CaGa2TiO6 (space group R3) / AM05 / conduction-band effective mass: 2.89 m0
Cd3HgSn4S4 (space group Cm), under uniaxial strain of -1% in the [001] direction / r²SCAN / N(E) within ~0.4 eV of EF: 0.196 states/eV per atom